compound, symmetry, system, functional, remark, result
amorphous Ga-Zn oxide (Ga:Zn = 2:1), -, "O atom (bonded to 2 Ga and 1 Zn; 3.34 Å from the defect) at an O vacancy (charge 0; the missing O was bonded to 2 Ga and 1 Zn; nearest metals Zn at 1.5 Å, Ga at 1.6 Å, Ga at 1.8 Å, Ga at 3.1 Å and Ga at 3.3 Å)", r2SCAN meta-GGA, not checked against measurements; a learned potential made the glass; with the core hole its sign may differ, O 1s BE shift (initial state only) vs. mean O BE of the defect-free film -0.05 eV; initial-state O 1s core-level shift (CLS) from the same atom's binding energy in the pristine structure -0.04 eV
"AlN:Ca,Si (16.7 and 16.7 cat%, respectively), layered hexagonal structure with the layers fixed flat", -, "+2% biaxial strain relative to the wurtzite phase's (0001) plane, one Al₃₂Ca₈Si₈N₄₈ SQS cell", r²SCAN+rVV10, -, mean Bader charge on Al atoms 2.51 e; mean Bader charge on Ca atoms 1.38 e; mean Bader charge on Si atoms 3.11 e; mean Bader charge on N atoms -2.42 e
monoclinic zirconia, P2₁/c, "O monovacancy adjacent to Sc at the Zr position, charge +2, spin 1/2, on the O site with 3 Zr at a mean 2.09 Å, about C1 symmetry, nucleus: Zr with 7 O at 2.04 to 2.28 Å, 4.66 Å from the atom with the most spin", PBEsol on HSE06 geometries, the isotropic part is numerically unsure by about 3 MHz; the isotropic part lacks core polarization, ⁹¹Zr isotropic hyperfine coupling constant -2.72 MHz
pristine Ir(111), -, "intact adsorbed SnCl4, 0.98 nm⁻² coverage", r²SCAN on r²SCAN+rVV10 geometries, "partly dissociated, with a bond stretched by over 18%; at best metastable, as a reacted form is lower", post-adsorption work function φ 5.56 eV
hexagonal vanadium disilicide (VSi₂), P6₂22, "cleavage along the (0001) plane, C40 phase, cleavage at an interlayer spacing of 2.11 Å, mixed V/Si termination on both faces", r2SCAN meta-GGA, r2SCAN probably overstates the clean faces' magnetism, traction at a rigid opening displacement of 0.15 Å 22.4 GPa; traction at a rigid opening displacement of 0.3 Å 34.4 GPa; traction at a rigid opening displacement of 0.45 Å 38.6 GPa; traction at a rigid opening displacement of 0.51 Å 39.0 GPa; traction at a rigid opening displacement of 0.6 Å 38.3 GPa; traction at a rigid opening displacement of 0.8 Å 32.8 GPa
subsurface interstitial Cl under the Si-terminated NbSi2(10-12) surface, -, "1.0 Cl atoms/nm², most stable site up to 2.15 Å deep", rev-vdW-DF2, "a host atom moved far off its site; metastable, as a structure with a displaced host atom lies over 1 eV lower", maximum host-atom displacement 1.32 angstrom; E_strain(host) 4.95 eV
Zn in place of one Cu atom 3.6 Å below the Cu(100) surface, -, -, rev-vdW-DF2, -, Δz of Zn from the topmost clean-surface atoms (positive outward) -3.52 angstrom; off-site displacement of Zn 0.03 angstrom; Zn–Cu NN distance 2.56 angstrom; AIM atomic charge q_Zn 0.22 e; maximum host-atom displacement 0.06 angstrom
hexagonal rhenium (Re), P6₃/mmc, "interstitial F diffusion, ∥ [001] (fastest axis), P_HF = P_H₂ = 1 bar, dilute behavior assumed, formation of compound phases excluded", RPBE + harmonic transition-state theory on rescaled r²SCAN geometries and vibrations, not checked against measurements; reaching this path from the most stable site may cost more, "log10 P (permeability in atoms/m/s, T = 100 °C) -63.0; log10 P (permeability in atoms/m/s, T = 400 °C) -27.2; log10 P (permeability in atoms/m/s, T = 800 °C) -10.6"